Simulation summary

compound & symmetry & theory & peak figure of merit with holes at 300 K for the calculated lattice \\
\hline
BaCu2O2 & I41/amd & derived from AMSET without the carriers' screening of phonons (r²SCAN's bands fitted to HSE06's, with spin-orbit coupling), and from the phonons' Boltzmann equation (r²SCAN+U) & 0.0127 \\